Computed values

GGA-PBEsol predicts that silver copper fluoride (AgCu2F4) (No. 111) (at 1 GPa) has a reflectance at 589 nm of 4.007 %, a refractive index at 589 nm of 1.424, an extinction coefficient at 589 nm of 0.241, a refractive index at 193 nm of 1.669 and an extinction coefficient at 193 nm of 0.362. HSE06+BSE gives calcium gallium oxide (Ca2Ga2O5) (No. 46) (+2.4% uniaxial strain along [010]) a reflectance at 589 nm of 10.18 % and a refractive index at 589 nm of 1.937. r²SCAN predicts that TaMoN (P4/nmm) (remark: doubtful: two programs disagree under PBEsol) has a reflectance at 589 nm of 48.85 %, an extinction coefficient at 589 nm of 2.639 and an extinction coefficient at 193 nm of 2.784. AM05 predicts that body-centered cubic Nb (+1.6% biaxial strain in the (110) plane, other dimensions held) has a reflectance at 589 nm of 54.64 %, a refractive index at 589 nm of 3.329, an extinction coefficient at 589 nm of 3.259, a refractive index at 193 nm of 0.677 and an extinction coefficient at 193 nm of 2.594. Experimentally, unstrained Nb (Im-3m) has a refractive index of 2.27 (at 633 nm). rev-vdW-DF2 gives tin zirconium selenide (SnZrSe4) (No. 12) a reflectance at 589 nm of 29.99 %, a refractive index at 589 nm of 2.742, an extinction coefficient at 589 nm of 1.289, a refractive index at 193 nm of 1.185 and an extinction coefficient at 193 nm of 2.332. PBEsol+D3(BJ) gives Cu4Al intermetallic (No. 198) a reflectance at 589 nm of 67.62 %, a refractive index at 589 nm of 2.289, an extinction coefficient at 589 nm of 4.178, a refractive index at 193 nm of 1.057 and an extinction coefficient at 193 nm of 1.786. GGA-PBEsol gives Ti3Au5 intermetallic (No. 123) a reflectance at 589 nm of 47.59 %, a refractive index at 589 nm of 3.361, an extinction coefficient at 589 nm of 2.575, a refractive index at 193 nm of 1.316 and an extinction coefficient at 193 nm of 2.670. r²SCAN gives lead tin zinc selenide (Pb2SnZnSe4) (No. 123) a reflectance at 589 nm of 52.94 %, a refractive index at 589 nm of 5.085, an extinction coefficient at 589 nm of 2.489, a refractive index at 193 nm of 1.023 and an extinction coefficient at 193 nm of 1.650. SG4 predicts that B19 PtTi (+1.5% uniaxial strain along [010]) has a reflectance at 589 nm of 48.99 %, a refractive index at 589 nm of 3.351, an extinction coefficient at 589 nm of 2.711, a refractive index at 193 nm of 1.512 and an extinction coefficient at 193 nm of 2.490. EV93 gives Zn2Pb2SeTe3 (No. 115) (at 6 GPa) a reflectance at 589 nm of 39.64 %, a refractive index at 589 nm of 4.055, an extinction coefficient at 589 nm of 1.149, a refractive index at 193 nm of 1.488 and an extinction coefficient at 193 nm of 1.965. AM05 predicts that ScAuGa intermetallic (No. 187) has a reflectance at 589 nm of 49.05 %, a refractive index at 589 nm of 2.648, an extinction coefficient at 589 nm of 2.735, a refractive index at 193 nm of 1.234 and an extinction coefficient at 193 nm of 2.211. QSGW predicts that CdBa2SeO6 (No. 225) (on the lattice of Ba2MgSeO6) has a reflectance at 589 nm of 10.72 %, a refractive index at 589 nm of 1.974, an extinction coefficient at 589 nm of 0.000, a refractive index at 193 nm of 2.111 and an extinction coefficient at 193 nm of 0.205. GGA-PBEsol predicts that In2MgSiTeSe3 (No. 8) has a reflectance at 589 nm of 41.37 %, a refractive index at 589 nm of 4.222, an extinction coefficient at 589 nm of 1.238, a refractive index at 193 nm of 1.369 and an extinction coefficient at 193 nm of 2.166. TM gives NbAg5 intermetallic (No. 123) (on the lattice of ZrAg5) a reflectance at 589 nm of 65.45 %, a refractive index at 589 nm of 1.779, an extinction coefficient at 589 nm of 3.587, a refractive index at 193 nm of 1.191 and an extinction coefficient at 193 nm of 1.550. GGA-PBEsol gives Ni2LaAsN (No. 63) a reflectance at 589 nm of 44.09 %, a refractive index at 589 nm of 2.531, an extinction coefficient at 589 nm of 2.375, a refractive index at 193 nm of 2.180 and an extinction coefficient at 193 nm of 1.567. LAK gives CaFeSb2O6 (R3) a reflectance at 589 nm of 11.74 %, a refractive index at 589 nm of 2.012, an extinction coefficient at 589 nm of 0.216, a refractive index at 193 nm of 2.043 and an extinction coefficient at 193 nm of 0.822.